At the PBEsol level, As2In4NP [Amm2] (remark: without LO-TO splitting) shows a highest zone-center phonon of 435 cm⁻¹.
At the PET-MAD-S 1.6 (machine-learned potential) level, RuLiZn2 [Fm-3m] (remark: without LO-TO splitting) shows a highest zone-center phonon of 402 cm⁻¹.
At the PBEsol level, Cs2CoS2F [P-3m1] (+0.75% uniaxial strain along [0001]) (remark: without LO-TO splitting) shows a highest zone-center phonon of 334 cm⁻¹.
At the SevenNet-l3i5 (machine-learned potential) level, intermetallic CoGaAl2 [Cmcm] (remark: without LO-TO splitting) shows a highest zone-center phonon of 351 cm⁻¹.
According to HISS, Pb5S5SnTe [P3m1] (remark: without LO-TO splitting) has a highest zone-center phonon of 256 cm⁻¹.
At the PET-OMat-S (machine-learned potential) level, As2Fe2O7 [C2/m] (keeping the Fe2P2O7 lattice) (remark: doubtful: it relaxed to a cell whose proportions differ from the given one's by over 8%; without LO-TO splitting) shows a highest zone-center phonon of 1008 cm⁻¹.
At the optB88-vdW level, S2Se4Sn3 [P3m1] (remark: without LO-TO splitting) shows a highest zone-center phonon of 293 cm⁻¹.
As measured, unstrained HfS3 (P21/m) has a highest zone-centre phonon of 525 cm⁻¹ (Bu diatomic S-S stretch, infrared transmission). According to HSE06+D3, HfS3 (hafnium sulfide) [P2_1/m] (+5.4% shear, axes [100] and [010]) (remark: without LO-TO splitting) has a highest zone-center phonon of 554 cm⁻¹.
According to WC, A15 AlMo3 (remark: without LO-TO splitting) has a highest zone-center phonon of 355 cm⁻¹.
According to PET-OMAD-S (machine-learned potential), MgAg2Cu [I4/mmm] (remark: without LO-TO splitting) has a highest zone-center phonon of 272 cm⁻¹.
According to HSE06, CdSeTe4Zn4 [R3m] (remark: without LO-TO splitting) has a highest zone-center phonon of 219 cm⁻¹.
According to HSE06, SnZnS2 [R-3m] (remark: without LO-TO splitting) has a highest zone-center phonon of 263 cm⁻¹.